DFT results

r2SCAN+rVV10 run on LiAlSi₂N₄(010) surface [Pc] finished: depth of the valence band maximum below the vacuum level in semilocal DFT = 6.06 eV, χ (semilocal DFT) = 0.90 eV
r2SCAN+rVV10 run on α-MoO₃(010) surface finished: depth of the valence band maximum below the vacuum level in semilocal DFT = 8.87 eV, χ (semilocal DFT) = 6.41 eV [expt.: MoO3 (Pnma): ionisation energy = 9.5 eV, electron affinity = 6.4 eV]